Computed values

According to PBEsol, LiHg2TlSe3S (Cm) has a volume per atom of 26.8 Å3/atom.
At the PBEsol level, monoclinic YLa₃Se₈ (Cm) shows a volume per atom of 27.7 Å3/atom.